Within GGA-PBEsol, orthorhombic WSi2O6 [C222] (remark: without LO-TO splitting) is found to have a highest-frequency Γ mode without LO–TO splitting of 1132 cm^-1. Within GGA-PBE, rhombohedral AlBN2 [R3m] is found to have a computed direct gap E_g,dir of 3.973 eV. Within PET-OMat-S+D3(BJ) (machine-learned potential), triclinic Cd4AsPCl2 [P1] is found to have a volume per atom of 28.3 Å³/atom. tetragonal ruthenium silicide (RuSi2) [I4/mmm] (on the lattice of RuAl2) was studied in r²SCAN, where its mean density of states in a window of roughly ±0.2 eV centred on E_F equals 0.695 states/eV per atom and its mean magnitude of the group velocity on the Fermi surface equals 4.859 10⁵ m/s.